reaction NiCp2(g) + 6 SiH2Cl2(g) → NiSi2(s) + 2 CpH(g) + 4 SiHCl3(g) + 3 H2(g)
functional: ωB97M(2) with measured sublimation enthalpies and rev-vdW-DF2's formation energy of the solid
remark: the same calculation in ωB97M-V missed its lab check
reaction enthalpy at 298 K: -1.40 eV

reaction 2 NiCp2(g) + 1/2 Si2Cl6(g) + 7/2 H2(g) → Ni2Si(s) + 4 CpH(g) + 3 HCl(g)
functional: CCSD(T) with measured sublimation enthalpies and rev-vdW-DF2's formation energy of the solid
reaction enthalpy at 298 K: 0.14 eV

reaction Al(CH3)3(g) + 1/3 [CuCl]3(g) → Cu(s) + Al(CH3)2Cl(g) + CH3(g)
functional: ωB97M-V with measured sublimation enthalpies
remark: this method missed its lab check
reaction enthalpy at 298 K: 0.48 eV

the reaction CoH(PF3)4(g) + AlH(CH3)2(g) → CoAl(s) + 4 PF3(g) + 2 CH4(g)
functional: ωB97M-V with measured sublimation enthalpies and rev-vdW-DF2's formation energy of the solid
remark: this method missed its lab check
reaction enthalpy at 298 K: -1.92 eV

the reaction Rh(cod)Cp(g) + 13/2 N2H4(g) → Rh(s) + 13 HCN(g) + 15 H2(g), cod: 1,5-cyclooctadiene
functional: ωB97M-V with measured sublimation enthalpies
remark: this method missed its lab check
reaction enthalpy at 298 K: 10.60 eV

reaction MoI4(g) + SiH4(g) → Mo(s) + SiI4(g) + 2 H2(g)
functional: CCSD(T) with measured sublimation enthalpies
reaction enthalpy at 298 K: -2.49 eV

reaction Ta(CH3)3Cl2(g) + 2 Si3H8(g) → TaSi2(s) + SiCl2(g) + 3 SiH3CH3(g) + 7/2 H2(g)
functional: ωB97M(2) with measured sublimation enthalpies and rev-vdW-DF2's formation energy of the solid
remark: the same calculation in ωB97M-V missed its lab check
reaction enthalpy at 298 K: -2.71 eV

reaction 3 AlH3(N(CH3)3)(g) + Ni(CO)4(g) → NiAl3(s) + 3 N(CH3)3(g) + 4 CO(g) + 9/2 H2(g)
functional: ωB97M(2) with measured sublimation enthalpies and rev-vdW-DF2's formation energy of the solid
remark: the same calculation in ωB97M-V missed its lab check
reaction enthalpy at 298 K: 2.87 eV

reaction 1/2 [RuCl2(CO)3]2(g) + HCOOH(g) → Ru(s) + CO2(g) + 3 CO(g) + 2 HCl(g)
functional: CCSD(T) with measured sublimation enthalpies
reaction enthalpy at 298 K: 1.96 eV

reaction Rh(Me-amd)(CO)2(g) + [Al(CH3)2Cl]2(g) + 2 H2(g) → RhAl(s) + Al(Me-amd)Cl2(g) + 2 CO(g) + 4 CH4(g), Me-amd: N,N'-dimethylacetamidinate
functional: ωB97M(2) with measured sublimation enthalpies and rev-vdW-DF2's formation energy of the solid
remark: the same calculation in ωB97M-V missed its lab check
reaction enthalpy at 298 K: -4.13 eV

reaction 2 RuH2(PF3)4(g) + 3/2 Si2H6(g) → Ru2Si3(s) + 8 PF3(g) + 13/2 H2(g)
functional: ωB97M(2) with measured sublimation enthalpies and rev-vdW-DF2's formation energy of the solid
remark: the same calculation in ωB97M-V missed its lab check
reaction enthalpy at 298 K: 1.26 eV

the reaction Ir(MeCp)(cod)(g) + 14 NH3(g) → Ir(s) + 14 HCN(g) + 47/2 H2(g), cod: 1,5-cyclooctadiene
functional: ωB97M(2) with measured sublimation enthalpies
remark: the same calculation in ωB97M-V missed its lab check
reaction enthalpy at 298 K: 25.47 eV

reaction Ir(C2H4)2Cp(g) + 1/2 [Al(N(CH3)2)3]2(g) → IrAl(s) + 2/3 CpH(g) + 3 CH3NCH2(g) + 8/3 C2H4(g) + 1/3 CH4(g)
functional: ωB97M(2) with measured sublimation enthalpies and rev-vdW-DF2's formation energy of the solid
remark: the same calculation in ωB97M-V missed its lab check
reaction enthalpy at 298 K: 3.91 eV

MoO2Cl2(g) + 10 SiH3Cl(g) → MoSi2(s) + 6 SiCl2(g) + 2 SiO(g) + 15 H2(g)
functional: ωB97M-V with measured sublimation enthalpies and rev-vdW-DF2's formation energy of the solid
remark: this method missed its lab check
reaction enthalpy at 298 K: 6.38 eV

the reaction Ru(CO)5(g) + 3 [AlH(CH3)2]2(g) → RuAl6(s) + 5 CO(g) + 6 CH3(g) + 6 CH4(g)
functional: CCSD(T) with measured sublimation enthalpies and rev-vdW-DF2's formation energy of the solid
reaction enthalpy at 298 K: 8.14 eV

reaction Ru(acac)2(CO)2(g) + SiH3CH3(g) → RuSi(s) + 7/5 CH2CCCCH2(g) + 6 CO(g) + 36/5 H2(g), acac: acetylacetonate
functional: ωB97M-V with measured sublimation enthalpies and rev-vdW-DF2's formation energy of the solid
remark: this method missed its lab check
reaction enthalpy at 298 K: 10.35 eV